CsRb2Ag3BiSb (space group R3m) was studied in PBEsol+D3(BJ) (remark: doubtful: it includes the strain energy of another functional's geometry), where its energy of mixing from CsRb2Ag3Bi2 and CsRb2Ag3Sb2 in the R-3m structure equals 1.065 meV/atom.